Calculated properties

1. phosphosilicate glass with one P to eight Si (modelled as Si32P4O74), reaction P-O + NH3 → P-NH2 + H-O of one molecule with one P-O bond, at one 1.55 Å bond picked as typical, with the attacked P bonded to 4 O, and the leaving O to 1 P and 1 Si at an angle of 147° to the bond: r2SCAN+rVV10 (remark: barely checked against measurements; the glass is a bond-switching model; probably about 0.2 eV too low, to judge by coupled cluster on molecules) E_TS (vs. free gas + empty glass) 1.52 eV, barrier to reaction from the molecule's energetically most favourable state beside the bond 1.91 eV
2. bare Ru(0001), reaction Ru(C6H6)(chd) → Ru(chd)* + C6H6* (Ru(C6H6)(chd) = (benzene)(1,3-cyclohexadiene)ruthenium) at a full inhibitor layer of butanethiol (bound by BuSH → C4H9S* + ½ H2; 5.7 per nm²), 1.57 nm² cell: optB88-vdW//r2SCAN+rVV10 (remark: not checked against measurements; a surface atom is drawn up, over an unknown barrier; the top may be a constrained point on the way into the layer) transition-state energy relative to the separated reactants 6.61 eV, increase in TS energy caused by the inhibitor, relative to the uninhibited surface, each at its best site 9.00 eV
3. amorphous In2O3, reaction In-O + H2O → In-OH + H-O of one molecule with one In-O bond, at one 2.07 Å bond picked for a low transition state and for a low product, with the attacked In bonded to 5 O, and the leaving O to 3 In at angles of 90° and 143° to the bond: r2SCAN on r2SCAN+rVV10 geometries (remark: barely checked against measurements; a learned potential made the glass; other bonds change too; probably about 0.2 eV too low, to judge by coupled cluster on molecules; the search is unsure in glasses with a metal; the attacked bond doesn't fully break; a higher saddle may lie on the way) E_TS (vs. free gas + empty glass) 0.51 eV
4. a-SiO2 with an OH site density of 4.1 sites/nm², reaction OH* + imidazole → N2C3H3* + H2O, A = 1.45 nm² per cell: rev-vdW-DF2//r2SCAN+rVV10 (remark: r2SCAN+rVV10 missed its lab check on barriers; one patch of a glass that a learned potential made; the reference surface relaxed to a lower form; the slab has a lower form) transition-state energy relative to the separated reactants 0.78 eV
5. amorphous HfO2 with 6.7 OH per nm², reaction [C4H9O3P]H* + MoO2Cl2 → [C4H9O3P]MoO2Cl* + HCl at a full inhibitor layer of butylphosphonic acid (bound by BuPO3H2 + OH* → PC4H10O3* + H2O; 3.3 per nm²), 1.19 nm² cell: HSE06-D3(BJ)//r2SCAN+rVV10 (remark: not checked against measurements; an unconfirmed saddle; one patch of a glass that a learned potential made) transition-state energy relative to the separated reactants 0.03 eV, activation barrier from the adsorbed state 0.84 eV
6. hydrogenated amorphous silicon carbon nitride (SiCN:H) with 39 at.% H (model composition Si36N22C28H54), reaction Si-H + H2S → Si-SH + H2 of one molecule with one Si-H bond, at one 1.5 Å bond picked for a low product, with the attacked Si bonded to 1 H, 1 N and 2 C, and the leaving H to 1 Si: PBE0-D3(BJ) on r2SCAN+rVV10 geometries (remark: barely checked against measurements; the glass is a bond-switching model; probably about 0.2 eV too low, to judge by coupled cluster on molecules) E_TS (vs. free gas + empty glass) 1.69 eV, barrier to reaction from the molecule's energetically most favourable state beside the bond 2.17 eV
7. Si-rich hydrogenated amorphous silicon nitride (a-SiN:H, 13 at.% H, Si52N56H16 supercell), reaction Si-N + H2O → Si-OH + H-N of one molecule with one Si-N bond, averaged over 3 representative bonds: r2SCAN on r2SCAN+rVV10 geometries (remark: barely checked against measurements; the glass is a bond-switching model; probably about 0.2 eV too low, to judge by coupled cluster on molecules; many such bonds gave no path; at some sites the attacked bond doesn't fully break) E_TS (vs. free gas + empty glass) 1.55 eV
8. amorphous RuO2 film on Ru(0001) bearing 3.8 OH/nm² (model of the native oxide on Ru), reaction [C2H3O2]* + Ru(tmm)(CO)3 → [C2H3O2]Ru(tmm)(CO)2* + CO (Ru(tmm)(CO)3 = tricarbonyl(trimethylenemethane)ruthenium) at a full inhibitor layer of acetic acid (bound by AcOH + OH* → C2H3O2* + H2O; 3.8 per nm²), A = 1.57 nm² per cell: r2SCAN+rVV10 (remark: not checked against measurements; an unconfirmed saddle; one patch of a glass that a learned potential made) transition-state energy relative to the separated reactants 1.11 eV, activation barrier from the adsorbed state 1.98 eV
9. clean W(110) surface, reaction Mo(NMe2)4 → C8H23MoN4* + H* (by C-H scission; Mo(NMe2)4 = tetrakis(dimethylamido)molybdenum) at a full inhibitor layer of acetylacetone (enol) (bound by Hacac → C5H7O2* + ½ H2; 2.7 per nm²), A = 1.48 nm² per cell: r2SCAN+rVV10 (remark: not checked against measurements) transition-state energy relative to the separated reactants 0.99 eV, activation barrier from the adsorbed state 1.73 eV, increase in TS energy caused by the inhibitor, relative to the uninhibited surface, each at its best site 5.38 eV
10. NH2/NH-terminated amorphous Si3N4 (4.3 NH2/nm², 4.3 NH/nm²), reaction N-H* + RuO4 → N-RuO3(OH)*, A = 1.16 nm² per cell: optB88-vdW//r2SCAN+rVV10 (remark: r2SCAN+rVV10 missed its lab check on barriers; a lower path may exist; a spin crossing wasn't calculated; its edge-sharing tetrahedra may be unusually reactive; one patch of a glass that a learned potential made; the slab has a lower form) transition-state energy relative to the separated reactants 0.33 eV
11. amorphous GeO2, reaction Ge-O + HF → Ge-F + H-O of one molecule with one Ge-O bond, at one 1.75 Å bond picked as typical, with the attacked Ge bonded to 4 O, and the leaving O to 2 Ge at an angle of 132° to the bond: rev-vdW-DF2 on r2SCAN+rVV10 geometries (remark: barely checked against measurements; a learned potential made the glass; other bonds change too; probably about 0.2 eV too low, to judge by coupled cluster on molecules; the attacked bond doesn't fully break) E_TS (vs. free gas + empty glass) 0.46 eV, barrier to reaction from the molecule's energetically most favourable state beside the bond 0.78 eV
12. Si27C18O45H54 model of porous organosilicate glass (SiCOH) with two methyls for every three silicon atoms, reaction Si-CH3 + HCl → Si-Cl + CH4 of one molecule with one Si-CH3 bond, single site chosen for a low-energy product: bond length 1.84 Å, Si under attack with 3 O and 1 C neighbors, departing C with 3 H and 1 Si neighbors and angles to the bond of 110°, 111° and 111°: r2SCAN on r2SCAN+rVV10 geometries (remark: barely checked against measurements; the glass is a bond-switching model; probably about 0.2 eV too low, to judge by coupled cluster on molecules) E_TS (vs. free gas + empty glass) 1.77 eV, barrier to reaction from the molecule's energetically most favourable state beside the bond 2.02 eV
13. native oxide of molybdenum, modeled as amorphous MoO3 with 4.1 OH per nm², reaction O-[C3H9Si]* + Hf(NMe2)4 → O-Hf(NMe2)3* + [C3H9Si]NMe2 (Hf(NMe2)4 = tetrakis(dimethylamido)hafnium) at a full inhibitor layer of (dimethylamino)trimethylsilane (bound by SiMe3(NMe2) + H* → SiC3H9* + C2H7N; 2.7 per nm²), A = 1.46 nm² per cell: r2SCAN+rVV10 (remark: not checked against measurements; a structure isn't fully relaxed; from a constrained structure, not a true saddle; one patch of a glass that a learned potential made) transition-state energy relative to the separated reactants 1.38 eV, activation barrier from the adsorbed state 2.19 eV
14. clean TiN (100) facet, reaction [C4H9S]* + Zr(NMe2)4 → NMe2* + [C4H9S]Zr(NMe2)3 (Zr(NMe2)4 = tetrakis(dimethylamido)zirconium) at a full inhibitor layer of butanethiol (bound by BuSH → C4H9S* + ½ H2; 5.6 per nm²), A = 1.78 nm² per cell: r2SCAN+rVV10 (remark: not checked against measurements; from a constrained structure, not a true saddle; the reference layer relaxed to a lower form) transition-state energy relative to the separated reactants 5.62 eV, activation barrier from the adsorbed state 6.18 eV
15. clean InN(0001) with a 2×2 In-adatom reconstruction, reaction H2(g) → H* + H* (dissociative adsorption; H goes to the In adatom and H to the In rest atom) at an adatom and the nearest rest atom (bare In and bare In), A = 1.30 nm² per surface cell: RPBE//r2SCAN+rVV10 (remark: r2SCAN+rVV10 missed its lab check on barriers; its electronic state is in doubt; the path was followed in a higher electronic state) transition-state energy relative to the separated reactants 0.78 eV
16. amorphous Si2N2O with 1.7 NH2, 3.4 OH and 3.4 NH per nm², reaction O-H* + MoO2Cl2 → O-MoO2Cl* + HCl at a full inhibitor layer of (dimethylamino)trimethylsilane (bound by SiMe3(NMe2) + H* → SiC3H9* + C2H7N; 2.5 per nm²), less one molecule per cell,, 1.18 nm² cell: r2SCAN+rVV10 (remark: not checked against measurements; its edge-sharing tetrahedra may be unusually reactive; one patch of a glass that a learned potential made; the slab has a lower form) transition-state energy relative to the separated reactants -0.65 eV, activation barrier from the adsorbed state 0.52 eV, reaction energy between isolated reactants and isolated products -0.36 eV